Computed values

formula & space group & system & functional & remark & result \\
\hline
LaBiAl$_{2}$O$_{6}$ & #123 & on the lattice of LaYAl2O6 & LAK & doubtful & hole mass (harmonic mean over directions) 1.230 m_e \\
Cd$_{2}$ZnI$_{6}$ & #164 & - & DFT (LDA) & doubtful & hole mass (harmonic mean over directions) 0.840 m_e \\
Ge$_{2}$Ga$_{2}$O$_{5}$ & #164 & - & DFT (LDA) & - & hole mass (harmonic mean over directions) 1.032 m_e \\
LiAsSe2 & Cm & - & DFT-PBE & doubtful & hole mass (harmonic mean over directions) 0.266 m_e \\
MgSiP$_{2}$ & #33 & - & DFT-PBE & - & hole mass (harmonic mean over directions) 0.453 m_e \\
CdI$_{2}$ & - & sheet & DFT-PBEsol & - & hole mass (harmonic mean over directions) 0.719 m_e \\
SnPtS4 & P-3m1 & - & DFT-PBE & - & hole mass (harmonic mean over directions) 1.391 m_e \\
zinc-blende AlAs & F-43m & -0.5% biaxial strain in the (001) plane & DFT-PBEsol & - & hole mass (harmonic mean over directions) 0.220 m_e; energy relative to the unstrained cell 0.388 meV/atom; mean in-plane stress, positive in tension -0.533 GPa \\